Crystal  System  Method  Remark  Result
amorphous SiO2  reaction Si-O + HBr → Si-Br + H-O of one molecule with one Si-O bond, at one 1.61 Å bond picked as typical, with the attacked Si bonded to 4 O, and the leaving O to 2 Si at an angle of 158° to the bond  PBE0-D3(BJ) on r2SCAN+rVV10 geometries  barely checked against measurements; a learned potential made the glass; probably about 0.2 eV too low, to judge by coupled cluster on molecules  TS energy (relative to the isolated molecule and bare glass) 1.58 eV; activation energy E_a from the lowest-energy pre-reaction state at the bond 1.91 eV
clean tungsten (110) surface  reaction HfCp(NMe2)3 → C11H22HfN3* + H* (by C-H scission; HfCp(NMe2)3 = (cyclopentadienyl)tris(dimethylamido)hafnium) at a full inhibitor layer of acetylacetone (enol) (bound by Hacac → C5H7O2* + ½ H2; 2.7 per nm²), lateral cell area: 1.48 nm²  r2SCAN+rVV10  not checked against measurements  saddle-point energy relative to the isolated reactants 1.67 eV; barrier height measured from the adsorbed state 2.49 eV; increase in TS energy caused by the inhibitor, relative to the uninhibited surface, each at its best site 4.88 eV
bare Ru(0001)  reaction HfCpCl3 → Hf(C5H5)Cl2* + Cl* (HfCpCl3 = trichloro(cyclopentadienyl)hafnium) at a full inhibitor layer of acetic acid (bound by AcOH → C2H3O2* + ½ H2; 7.6 per nm²), less one molecule per cell,, 1.57 nm² cell  r2SCAN+rVV10  not checked against measurements; from a constrained structure, not a true saddle; the inhibitors move aside, over an unknown barrier  saddle-point energy relative to the isolated reactants 2.27 eV; barrier height measured from the adsorbed state 2.71 eV; increase in TS energy caused by the inhibitor, relative to the uninhibited surface, each at its best site 5.15 eV
amorphous Al2O3 with 7.2 OH per nm²  reaction O-[C6H15Si]* + MoCl5 → O-MoCl4* + [C6H15Si]Cl at a full inhibitor layer of butyl(dimethylamino)dimethylsilane (bound by SiMe2(nBu)(NMe2) + H* → SiC6H15* + C2H7N; 2.7 per nm²), 1.11 nm² cell  r2SCAN+rVV10  not checked against measurements; an unconfirmed saddle; one patch of a glass that a learned potential made; the slab has a lower form  saddle-point energy relative to the isolated reactants 1.15 eV; barrier height measured from the adsorbed state 1.79 eV
amorphous Si3N4 surface with 4.3 NH2 nm⁻² and 4.3 NH nm⁻²  reaction N-H* + Mo(NMe2)4 → N-Mo(NMe2)3* + HNMe2 (Mo(NMe2)4 = tetrakis(dimethylamido)molybdenum) at a full inhibitor layer of acetic acid (bound by AcOH + NH2* → C2H3O2* + NH3; 4.3 per nm²), less one molecule per cell,, lateral cell area: 1.16 nm²  HSE06-D3(BJ)//r2SCAN+rVV10  not checked against measurements; its edge-sharing tetrahedra may be unusually reactive; one patch of a glass that a learned potential made; the slab has a lower form  saddle-point energy relative to the isolated reactants 1.10 eV; barrier height measured from the adsorbed state 1.95 eV; increase in TS energy caused by the inhibitor, relative to the uninhibited surface, each at its best site 1.30 eV; reaction energy between isolated reactants and isolated products -0.04 eV
bare (100) face of TiN  reaction [C2H3O2]* + Ru(chd)(CO)3 → [C2H3O2]Ru(chd)(CO)2* + CO (Ru(chd)(CO)3 = tricarbonyl(1,3-cyclohexadiene)ruthenium) at a full inhibitor layer of acetic acid (bound by AcOH → C2H3O2* + ½ H2; 5.6 per nm²), lateral cell area: 1.78 nm²  r2SCAN+rVV10  not checked against measurements; from a constrained structure, not a true saddle  saddle-point energy relative to the isolated reactants 3.66 eV
OH-terminated amorphous HfO2 (6.7 OH nm⁻²)  reaction O-[C6H11]* + HfCp(NMe2)3 → O-Hf(C5H5)(NMe2)2* + [C6H11]NMe2 (HfCp(NMe2)3 = (cyclopentadienyl)tris(dimethylamido)hafnium) at a full inhibitor layer of 3-hexyne (bound by hexyne + H* → C6H11*; 2.5 per nm²), lateral cell area: 1.19 nm²  HSE06-D3(BJ)//r2SCAN+rVV10  not checked against measurements; a higher saddle may lie on the way; an unconfirmed saddle; one patch of a glass that a learned potential made  saddle-point energy relative to the isolated reactants 1.75 eV; barrier height measured from the adsorbed state 2.55 eV
clean copper (111) surface  reaction [C5H4N]* + HfI4 → I* + [C5H4N]HfI3* at a full inhibitor layer of pyridine (bound by pyridine → C5H4N* + ½ H2; 4.7 per nm²), lateral cell area: 1.48 nm²  r2SCAN+rVV10  not checked against measurements; a higher saddle may lie on the way; from a constrained structure, not a true saddle  saddle-point energy relative to the isolated reactants 1.81 eV; barrier height measured from the adsorbed state 2.42 eV